Simulation summary

Compound  Symmetry  Case  Functional  Remark  Result  observed
monoclinic BaIn₄Te₇  Pc  -  HSE  -  calculated band gap 1.8 eV  -
CaLu2Co9  R-3m  (01-12) surface  r²SCAN  -  surface energy 1.8 J/m2  -
Ti3Cu4Al2  P-3m1  -  r²SCAN  -  energy of formation -0.3 eV/atom  -
hexagonal Sc₃Zr₂Sb₃  P6₃/mcm  -  r2SCAN+rVV10  -  net moment 0.0 μB/atom  -
Sc2SbTe  R-3m  (10-17) surface  r²SCAN  -  work function 3.8 eV  -
tetragonal CuBe₂GaSe₄  I4̄2m  -  strained cells' stresses (r2SCAN)  -  longitudinal modulus, as AMSET was given it 132 GPa  -
orthorhombic HfTi₂N₃  Immm  -  r²SCAN  -  volume 10 Å³/atom  -
trigonal Cd₂TeS  P3m1  -  r2SCAN with independent particles and HSE06's gap, at long wavelengths  -  long-wave birefringence by independent particles 0.037; long-wave refractive index by independent particles 2.52  -
(105)-oriented orthorhombic LuZr₂N₃ surface  Immm  -  r²SCAN  -  work function 2.0 eV  -
(112)-oriented orthorhombic La₃Ag₂Zn₂Si₄ surface  Immm  -  r²SCAN  -  surface energy 1.1 J/m2  -
alpha′-Ag₃In  -  -  phonons alone in r2SCAN, at 300 K  -  mean free path of electrons at 300 K in r2SCAN 16.8 nm  -
hexagonal Sr₅Al₅Si  P6̄m2  -  r²SCAN  -  energy of formation -0.3 eV/atom  -
tetragonal ZrTa₃C₄  I4/mmm  -  Eliashberg theory (on r2SCAN's linear response, with PBEsol's spin-orbit correction)  -  Sommerfeld coefficient γ in r2SCAN, with any correction for spin-orbit coupling 10.14 mJ/(mol K²); superconducting temperature by anisotropic Eliashberg theory in r2SCAN, with any correction for spin-orbit coupling 9.5 K; electron-phonon coupling λ 0.83; superconducting temperature by isotropic Eliashberg theory 9.1 K; spread of the superconducting gap over the Fermi surface in r2SCAN, with any correction for spin-orbit coupling 30 %; London penetration depth without defects 38 nm  -
α-rhombohedral B  -  -  GW (G0W0 from r2SCAN)  -  calculated band gap 2.1 eV  B (phase not stated): band gap = 1.5 eV (0 K)
orthorhombic MgAlCrS₄  Pnma  -  HSE  -  strength of the strongest infrared line in HSE06 435 km/mol per formula unit; strength per volume of all the infrared lines in HSE06 22.62 km/mol per Å³; share of the strongest infrared line in the strength of all, in HSE06 14 %; highest vibration at Γ, without the longitudinal shift, in HSE06 498 cm⁻¹  -
orthorhombic BaCaMgP₂  Cmc2₁  -  r2SCAN+rVV10  -  density 3.44 g/cm³; energy above competing phases 75 meV/atom; cohesive energy 3.88 eV/atom  -
monoclinic HfVO₄  P2/c  temperature: 300  HSE  without scattering by spins  lattice thermal conductivity in its best direction at 300 K by the Boltzmann equation in HSE06 10.01 W/(m K); mean lattice thermal conductivity with one isotope of each element at 300 K by the Boltzmann equation in HSE06 8.44 W/(m K); lattice thermal conductivity along a at 300 K by the Boltzmann equation in HSE06 9.22 W/(m K); lattice thermal conductivity along b at 300 K by the Boltzmann equation in HSE06 6.20 W/(m K); lattice thermal conductivity along c at 300 K by the Boltzmann equation in HSE06 9.75 W/(m K)  -
orthorhombic PdSe₂  -  -  HSE  -  calculated least direct gap 1.24 eV  -
Sc6Ni5  Immm  (001) surface, no spin  r²SCAN  -  surface energy 1.3 J/m2  -
Si2Te  Cmcm  -  r2SCAN+rVV10  without scattering by electrons  lattice thermal conductivity along a at 300 K by the Boltzmann equation in r2SCAN 25.42 W/(m K); lattice thermal conductivity along b at 300 K by the Boltzmann equation in r2SCAN 1.27 W/(m K); lattice thermal conductivity along c at 300 K by the Boltzmann equation in r2SCAN 17.40 W/(m K); mean lattice thermal conductivity with one isotope of each element at 300 K by the Boltzmann equation in r2SCAN 15.94 W/(m K); lattice thermal conductivity in its best direction at 300 K by the Boltzmann equation in r2SCAN 25.42 W/(m K)  -
spinel Dy₂MgS₄  -  -  r²SCAN  -  volume 25 Å³/atom  -
orthorhombic CuHgSeCl  Pbam  -  r2SCAN+rVV10  -  energy of formation -0.5 eV/atom  -
cubic LaYMg₄  F4̄3m  -  r²SCAN  -  resistivity at 300 K of a square wire 8 nm wide in r2SCAN, with any correction for spin-orbit coupling 87.8 μΩ cm; Drude lifetime of the electrons at 300 K in r2SCAN, with any correction for spin-orbit coupling 6.4 fs; phonon-limited resistivity at 77 K by Ziman's formula in r2SCAN, with any correction for spin-orbit coupling 13.40 μΩ cm; plasma energy in r2SCAN, with any correction for spin-orbit coupling 3.37 eV; rise of the phonon-limited resistivity with temperature at 300 K 0.349 % per K; ratio of the highest to the lowest resistivity by direction in r2SCAN, with any correction for spin-orbit coupling 1.00  -
tetragonal Ru₅Rh₄  I4/mmm  -  r2SCAN+rVV10  -  density 12.54 g/cm³; energy above competing phases 35 meV/atom; cohesive energy 6.27 eV/atom; states at Fermi level 0.86 per eV per atom  -